Calculated properties

1. WNi<sub>2</sub>Ga (P4/mmm, #123): MS2 near-Fermi-level density of states (DOS, window half-width ≈ 0.2 eV) 0.784 states/eV per atom, mean carrier speed at the Fermi energy 4.043 10⁵ m/s
2. ZrCrCu (P4/nmm, #129): GGA-PBEsol (remark: not the ground state; doubtful) near-Fermi-level density of states (DOS, window half-width ≈ 0.2 eV) 1.172 states/eV per atom